Computed values

ωB97M-V//r²SCAN+rVV10 predicts that tetrakis(dimethylamido)titanium adsorbed on a full inhibitor layer of acetic acid (bound by AcOH + NH2* → C2H3O2* + NH3; 4.3 per nm²) on a-Si$_3$N$_4$ surface bearing 4.3 NH$_2$ groups and 4.3 NH groups per nm² (1.16 nm² cell) (remark: not checked against measurements; one patch of a glass that a learned potential made; the slab has a lower form) has a molecular adsorption energy, E(surface + molecule) − E(surface) − E(molecule) of -0.99 eV.

ωB97M-V//ωB97X-D3(BJ) gives the entrance complex for the BBr$_2$ + SiH$_3$Br abstraction channel of the gas-phase BBr$_3$ + SiH$_3$ reaction (doublet) (remark: not checked against measurements) an enthalpy at 298 K with respect to the infinitely separated reactants of -48.3 kJ mol⁻¹.

optB88-vdW//rev-vdW-DF2 predicts that CH2CHCH2 adsorbed on Al/Co-terminated CoAl(110) (remark: the same calculation in rev-vdW-DF2 missed its lab check) has a formation energy relative to CH$_4$(g) and H$_2$(g) of 2.03 eV.

PBEsol ΔSCF on r²SCAN+rVV10 geometries predicts that a C atom (bonded to F and 2 C; one of 2 alike) of intact adsorbed hexafluorobutadiene on 0.5 ML O(3-fold hollow)/Mo(110)-(2×1) (coverage 0.89 per nm²) (remark: not checked against measurements; a bond of the surface opens) has a core-level C 1s binding-energy shift (relative to C bonded to 2 C and F in gaseous C4F6, after adding the adsorbate-free surface's work function) of -2.67 eV.

ωB97M-V/C-PCM//B3LYP-D4 predicts that the aqueous cleavage of the Si-C bond of Si(OH)3-CH2OH (a cluster model of a low-k film, as made or after a plasma) by acid hydrolysis with H3O⁺ (3 further explicit waters, etchant at 1 mol/L, dissociative path) (remark: this method missed its lab check; probably too high, as the hydronium must stay beside the bond) has a Gibbs free energy of the reactant complex relative to the separated reactants at 25 °C of 24.1 kJ mol⁻¹, a Gibbs energy of the first transition state relative to the separated reactants (Si-C breaks and H transfer, 25 °C) of 183.4 kJ/mol, a ΔG of INT relative to isolated reactants at 25 °C (bond broken, vacated site empty) of 108.5 kJ mol⁻¹ and a relative free energy of the product complex (PC) at 25 °C, with the sum of the isolated reactants set to zero of -87.9 kJ mol⁻¹.

PBEsol on r²SCAN geometries gives Al on Hf's site (2.4 Å into the amorphous HfO2 from the electrode's outer plane; nearest its centre are Al at 0.0 Å, O at 1.8 Å and O at 1.9 Å) in a stack of TiN(001)/a-HfO$_2$/a-SiO$_2$/TiN(001) with 1.7 nm⁻² of excess O (remark: atoms' shifts narrowly missed their lab check; one small model of the interface; includes a wider rearrangement of the stack) an initial-state N 1s binding energy shift due to the defect, for a single atom 3.7 Å from the defect centre of -0.05 eV.

transition-state theory on HSE06-D3(BJ)//r²SCAN+rVV10 gives the reaction [C2H5O]* + HfCl4 → Cl* + [C2H5O]HfCl3 at a full inhibitor layer of ethanol (bound by EtOH + OH* → C2H5O* + H2O; 4.7 per nm²) on OH-terminated amorphous Ta$_2$O$_5$ (4.7 OH nm⁻²) (1.27 nm² cell, gas at 10 Pa) (remark: not checked against measurements; from a constrained structure, not a true saddle; in the adsorbed product the ligand only bridges to the surface; one patch of a glass that a learned potential made; the products lie above the transition state; the slab has a lower form; the top may be a constrained point on the way into the layer; with estimated vibrations) a log10 of the net rate per site in s⁻¹ at 150 °C, ignoring competing reactions of 3.1, a log10 of the net rate per site in s⁻¹ at 250 °C, ignoring competing reactions of 2.4 and a log10 of the net rate per site in s⁻¹ at 350 °C, ignoring competing reactions of 2.0.

r²SCAN predicts that an N dangling bond (backed by two Si and one Ga) near the interface of Si3N4 on the polar faces of Al0.25Ga0.75N (1.1 Å into the amorphous Si3N4 from interface 1, the metal face, (0001), of Al0.25Ga0.75N against Si3N4, total charge 0, reaction: N-H + H′2 → N-H′ + HH′) (remark: one path at one site in one model; an end point may not be fully relaxed; more than one step, with one saddle converged; not checked against measurements) has a transition state (TS) energy with the non-interacting neutral passivated defect and H$_2$ gas molecule as the reference of 3.57 eV.

ωB97M-V//ωB97X-D3(BJ) gives the gas-phase dissociation Zr(NHMe)(OMe)3⁺ → Zr(OMe)3⁺ + NHMe (remark: not checked against measurements) an energy change on dissociation at 0 K of 2.22 eV.

r²SCAN-D4//rev-vdW-DF2 predicts that the sublimation Al2(NiPr2)2H4(s) → Al2(NiPr2)2H4(g) (molecular crystal, space group C2/c, 2 formula units per primitive cell) (remark: the same calculation in rev-vdW-DF2 missed its lab check on differences between like compounds) has a static sublimation energy without vibrational contributions of 106.9 kJ mol⁻¹, an enthalpy of sublimation at 298 K of 103.7 kJ mol⁻¹ and a D4 dispersion contribution to the static sublimation energy of 66.9 kJ mol⁻¹.

rev-vdW-DF2//r²SCAN+rVV10 predicts that the reaction InCp → In* + C5H5* (InCp = (cyclopentadienyl)indium) on clean TiN (100) facet (1.16 nm² cell) (remark: not checked against measurements) has a reaction energy from the separated reactants to the adsorbed products of -0.99 eV.

HSE predicts that the O$_2$ interstitial in melt-quenched amorphous InGaZnO$_4$ (quench rate: 270 K/ps) (at a site beside a void where it rests at charge 0 as a triplet O2 molecule, with O bonded to no metal, and O bonded to no metal) (remark: a learned potential made the glass; not checked against measurements, and a related check on crystals missed; one site in one model; includes a lasting rearrangement of the glass) has a (0/2-) thermodynamic transition level below the conduction band edge of 0.80 eV, a (0/1-) thermodynamic transition level below the conduction band edge of 0.71 eV and a (1-/2-) thermodynamic transition level below the conduction band edge of 0.89 eV.

r²SCAN with half a core hole gives an O atom (neighbours Ga at 1.85 Å (which has 4 O), Ga at 1.89 Å (4 O), Ga at 1.91 Å (5 O)) in amorphous In-Ga-Zn oxide (In:Ga:Zn = 1:2:1) (defect-free, quenched sample 1, 1 eV broadening, energy scale calibrated to ZnO's measured peak) (remark: such values missed their lab check; a learned potential made the glass) an O K-edge onset energy (σ = 0.25 Mb) of 533.36 eV, an E$_{centroid}$ (O K-edge XAS, 528–548 eV) of 539.52 eV and an O K-edge XAS peak position (only peak) of 538.6 eV.

harmonic transition-state theory on rev-vdW-DF2 gives the reaction HCHO* → HCO* + H* on Hf/N-terminated HfN(100) (remark: this method missed its lab check on barriers; the program warned about an electronic state) a log10(k$_1$/s⁻¹), forward step, T = 200 °C of 3.2, a log10(k$_1$/s⁻¹), forward step, T = 300 °C of 4.9, a log10(k$_1$/s⁻¹), forward step, T = 400 °C of 6.1, a common logarithm of the rate constant of the back reaction in s⁻¹ per site, at 300 °C and unit coverages of 8.7 and a log₁₀ of the surface reaction probability per collision from the gas phase at 300 °C of 0.0.

LC-ωPBE-D3(BJ)/SMD//B3LYP-D4 with no outer waters gives the aqueous half-reaction [MoO3F2(H2O)]²⁻ + H⁺ + e⁻ ⇌ [MoOF2(OH)3]²⁻ (remark: the same calculation in ωB97M-V/SMD missed its lab check; the method's mean absolute error on like measurements is 0.44 V) a standard potential E° vs. SHE of 0.26 V.

RPBE on r²SCAN geometries predicts that an In atom dissolved interstitially in amorphous TaN (relaxed from the largest voids, mean over sites) (remark: not checked against measurements; a learned potential made the glass) has an insertion energy relative to bulk In of 2.01 eV.

ωB97M-V without VV10//ωB97X-D3(BJ) gives gaseous Rh(PMe3) (name: (trimethylphosphine)rhodium) (remark: not checked against measurements) an isotropic static electronic polarizability of 16.7 Å3.

r²SCAN+rVV10 predicts that SiCl4 adsorbed on α-cristobalite SiO2(101) with 4.9 OCH3 per nm² (coverage 0.61 per nm², intact) (remark: distant slab atoms move, so it may depend on the cell's size; at best metastable, as a reacted form is lower in r2SCAN+rVV10) has a deformation energy of the substrate of 0.14 eV, a distortion energy of the adsorbate, E$_{dist}$,ads of 0.01 eV, an adsorbate-surface interaction energy E$_{int}$ at the adsorbed geometry of -0.54 eV, an adsorption energy contribution from nonlocal vdW correlation of -0.37 eV, a ΔZPE of adsorption of 0.01 eV and a highest adsorbate harmonic frequency of 617 cm^-1.

r²SCAN gives Ni$_{\mathrm{Al}}$ in monoclinic ordered Ga$_{0.125}$Al$_{0.875}$N [Cm] (an ordered alloy, on the 2a site with 4 N neighbours at a mean 1.90 Å) a nearest-neighbor Ni-N distance (charge state +2) of 1.85 Å, an off-center distance of the Ni dopant, charge state +2 of 0.02 Å, a nearest-neighbor Ni-N distance (charge state +1) of 1.89 Å, an off-center distance of the Ni dopant, charge state +1 of 0.01 Å, a nearest-neighbor Ni-N distance (charge state 0) of 1.94 Å and an off-center distance of the Ni dopant, charge state 0 of 0.01 Å.

RPBE on r²SCAN geometries predicts that an Ag atom dissolved interstitially in amorphous Ta$_{50}$N$_{32}$O$_{18}$ (relaxed from the largest voids, mean over sites) (remark: not checked against measurements; a learned potential made the glass; the glass settled further at some sites) has an insertion energy relative to bulk Ag of 2.22 eV.

PBEsol + Boltzmann transport with a constant mean free path gives orthorhombic InCa$_2$N [Cmcm] (r2SCAN structure, axes a < c < b) (remark: the same calculation in r2SCAN missed its lab check; so anisotropic that a polycrystal's value can lie far from the mean; numerically unsure, as it hardly conducts in one direction) an apparent carrier concentration from the magnitude of the mean Hall coefficient at 295 K of 0.728 ×10²² cm⁻³.

ωB97X-D3(BJ) predicts that gaseous SiH3OO⁻ (singlet, rearranged, anion of: silylperoxyl radical) has a minimum internuclear distance r$_{min}$(Si–H) of 1.513 Å, a minimum internuclear distance r$_{min}$(Si–O) of 1.680 Å and an oxygen–oxygen distance of 1.527 Å.

HSE06 on r²SCAN geometries predicts that an O atom (bonded to 2 In, 1 Ga and 1 Zn; 3.51 Å from the defect) at interstitial H (charge +1; as a hydroxyl; nearest metals Ga at 2.4 Å, Zn at 2.7 Å, Zn at 2.8 Å, Zn at 2.9 Å and Ga at 3.0 Å) in amorphous In-Ga-Zn oxide (In:Ga:Zn = 3:1:1) (remark: such values missed their lab check; a learned potential made the glass) has an oxygen-17 quadrupolar coupling C_Q of 1.15 MHz.

a collision-limit estimate on ωB97M-V//PBE0-D3(BJ) predicts that the gas-phase reaction SiCl3(NHMe) → SiCl3 + NHMe (remark: not checked against measurements) has an upper-bound log10 k(p→∞) at 200 °C, with k in s⁻¹ of -29.4, an upper-bound log10 k(p→∞) at 300 °C, with k in s⁻¹ of -21.0 and an upper-bound log10 k(p→∞) at 400 °C, with k in s⁻¹ of -15.1.

harmonic transition-state theory on rev-vdW-DF2 predicts that the reaction NCCN* → 2 CN* on Ir(211) (remark: this method missed its lab check on barriers) has a log10(k$_1$/s⁻¹), forward step, T = 200 °C of 7.6, a log10(k$_1$/s⁻¹), forward step, T = 300 °C of 8.7, a log10(k$_1$/s⁻¹), forward step, T = 400 °C of 9.4 and a common logarithm of the rate constant of the back reaction in s⁻¹ per site, at 300 °C and unit coverages of -3.5.

rev-vdW-DF2//r²SCAN+rVV10 gives the etch reaction 1/2 In2O3(s) + 3 CH3SH(g) → In(SCH3)3(g) + 1.5 H2O(g) of In$_2$O$_3$ in its bulk form [Ia-3] (remark: only r2SCAN+rVV10 has a lab check's verdict) an overall reaction energy per atom removed of 0.39 eV.

transition-state theory on r²SCAN+rVV10 gives the reaction Ta(NMe2)5 → C10H29N5Ta* + H* (by C-H scission; Ta(NMe2)5 = pentakis(dimethylamido)tantalum) at a full inhibitor layer of (dimethylamino)trimethylsilane (bound by SiMe3(NMe2) → SiC5H14N* + ½ H2; 1.9 per nm²), less one molecule per cell, on bare ruthenium(0001) (1.57 nm² cell, gas at 10 Pa) (remark: not checked against measurements; with estimated vibrations) an activation energy of the reaction from the adsorbed state, from the local Arrhenius slope at 250 °C of 0.61 eV, a log10 of the prefactor of the reaction from the adsorbed state in s⁻¹ at 250 °C of 9.6, a log10[k(250 °C)/s⁻¹] for the adsorbed precursor state reacting of 3.7, a log10(k_−1/s⁻¹) for the reverse step at 250 °C of 2.6 and a log10 of the reaction probability at 250 °C of -2.9.

PBE0-D3(BJ)//ωB97X-D3(BJ) gives the gas-phase dissociative electron attachment e⁻ + MoF4(NH2) → MoF4 + NH2⁻ (remark: not checked against measurements) a thermochemical onset at 0 K of 2.40 eV.

transition-state theory on rev-vdW-DF2//r²SCAN+rVV10 predicts that the reaction HfCl4 → HfCl3* + Cl* at a full inhibitor layer of pyridine (bound by pyridine → C5H4N* + ½ H2; 4.7 per nm²) on bare Cu(111) (1.48 nm² cell, gas at 10 Pa) (remark: not checked against measurements; the inhibitors move aside, over an unknown barrier; the product can fall back, so it assumes a further step that takes 1 s; with estimated vibrations) has a log10 of the net rate per site in s⁻¹ at 150 °C, ignoring competing reactions of -20.9, a log10 of the net rate per site in s⁻¹ at 250 °C, ignoring competing reactions of -19.2 and a log10 of the net rate per site in s⁻¹ at 350 °C, ignoring competing reactions of -18.1.

HSE predicts that Pt$_{\mathrm{Mg}}$ in cubic MgO [Fm$\bar{3}$m] (in its lowest form at each charge) (remark: the supercell may bias an open shell's anisotropy; not checked against measurements) has a rate of change of formation energy with (001) in-plane biaxial tensile strain at charge 0 of -104 meV/% and a ∂E$_{form}$/∂ε for [110] uniaxial loading with free lateral relaxation, tensile strain positive, charge 0 of -50 meV/%.

PBE0-D3(BJ)//ωB97X-D3(BJ) gives the gas-phase ion-pair formation e⁻ + c-C3H6 → C3H5⁺ (SMILES [CH]1CC1) (rearranged) + H⁻ + e⁻ (parent molecule: cyclopropane) (remark: not checked against measurements) a thermochemical onset at 0 K of 10.91 eV.

LC-ωPBE-D3(BJ)/SMD//B3LYP-D4 predicts that aqueous-phase Si–C scission by F⁻ in the Si(CH$_2$SiH$_3$)$_2$(OH)-CH$_2$SiH$_3$ cluster model of SiC or SiCO (3 further explicit waters, etchant at 1 mol/L, associative path) (remark: this method missed its lab check; in ωB97M-V/SMD it lies below a neighboring minimum, so is no barrier from that side) has a ΔG$_{TS1}$ relative to the sum of the isolated reactants (Si–F bond making, T = 25 °C) of 69.6 kJ mol⁻¹.